First-principles data

Task: estimate the DFT-LDA result for tetragonal (P42/nmc) ZrO2 with Ti on 6.25% of the cation sites (clamped to the polar phase's (111) plane at +3% biaxial strain, in its own lowest orientation, one quasi-random Zr30Ti2O64 cell) (remark: the same calculation in r2SCAN+rVV10 missed its lab check; the tetragonal cell is distorted, and is tetragonal only on average).
Answer: mean static permittivity (at fixed strain) 41.7, static permittivity normal to the film (at fixed strain, with its fourfold axis at about 55° to the film's normal) 27.9, lowest principal static permittivity (at fixed strain) 20.1, middle principal static permittivity (at fixed strain) 34.3 and highest principal static permittivity (at fixed strain) 70.7

Task: estimate the GGA-PBEsol result for the P21/c monoclinic phase of Hf0.5Zr0.5O2 with Ti dopants occupying 12.5% of cation sites (epitaxial constraint: polar phase (111), biaxial strain 0%, orientation of lowest energy for this phase, 1 SQS, Hf14Zr14Ti4O64) (remark: not checked against measurements; the monoclinic phase is strongly distorted).
Answer: calculated band gap (counting any defect levels) 3.1 eV

Task: estimate the r2SCAN+rVV10//rev-vdW-DF2 result for the dissociation of adsorbed CH3CHOH into adsorbed CH3CHO and H on Ir(111) (remark: the same calculation in rev-vdW-DF2 missed its lab check).
Answer: activation barrier from the adsorbed reactant 0.77 eV

Q: What does HSE06 on r2SCAN geometries give for an O atom (bonded to 2 In and 1 Ga at 1.85 to 2.24 Å) in amorphous mixed oxide of indium, gallium and zinc in the atomic proportions 2:1:1 (sample 6, generated by quenching, no defect introduced) (remark: such values missed their lab check; a learned potential made the glass)?
A: The quadrupole coupling C_Q of ¹⁷O is 3.98 MHz.

Task: estimate the r²SCAN result for an O atom (bonded to 1 Ga and 2 Zn; to 2 Ga and 1 Zn without the defect; 3.17 Å from the defect) at interstitial H (charge +1; as a hydroxyl; nearest metals In at 2.6 Å, Zn at 2.6 Å, Ga at 2.7 Å, In at 2.8 Å and Zn at 2.8 Å) in low-density non-crystalline InGaZnO4 (mass density 5.24 g/cm³) (remark: not checked against measurements; a learned potential made the glass; without the cell's charged background, about 0.2 eV higher per unit of positive charge; with the core hole its sign may differ).
Answer: initial-state O 1s binding-energy shift (relative to its element's mean in the defect-free film) -0.34 eV and initial-state O 1s binding-energy shift (relative to the same atom without the defect) -0.62 eV

Task: estimate the PBEsol on r2SCAN geometries result for K interstitial in a-Al2SiO5 (charge state +1, E_F at midgap, averaged over the lowest-energy site of each cell) (remark: not checked against measurements; a learned potential made the glass).
Answer: solution energy (against bulk K) -2.26 eV and solution energy (against a free K atom) -3.19 eV

Q: What does PBE0-D3(BJ)/SMD//B3LYP-D4 give for the aqueous cleavage of the Ga-O bond of Ga(OH)2(H2O)-OGa(OH)2(H2O) (a cluster model of Ga2O3) by Cl⁻ (3 further explicit waters, etchant at 1 mol/L, a path on which the metal first binds the new group) (remark: this method missed its lab check; includes the metal's uptake of water; the metal may hold too few waters; forms with a further bridge, which can be much lower, were left out)?
A: The Gibbs energy of the reactant complex relative to the separated reactants (25 °C) is -13.8 kJ/mol, the Gibbs energy of the first transition state relative to the separated reactants (Ga-Cl forms and H transfer, 25 °C) is -0.4 kJ/mol, the Gibbs energy of the intermediate relative to the separated reactants (with the bond whole and a new group other than water on the metal, 25 °C) is -16.9 kJ/mol, the Gibbs energy of the second transition state relative to the separated reactants (Ga-O breaks, 25 °C) is 11.3 kJ/mol and the Gibbs energy of the product complex relative to the separated reactants (25 °C) is -3.8 kJ/mol.

Task: estimate the LAK on r2SCAN geometries result for an O atom (bonded to 2 In and 1 Ga; 3.67 Å from the defect) at an O vacancy (charge +2; the missing O was bonded to 1 In and 2 Ga; nearest metals Ga at 2.1 Å, In at 2.4 Å, Ga at 2.6 Å, In at 3.3 Å and In at 3.3 Å) in non-crystalline In-Ga oxide of metal composition In:Ga = 2:1 (remark: such values missed their lab check; a learned potential made the glass).
Answer: quadrupole coupling C_Q of ¹⁷O 3.90 MHz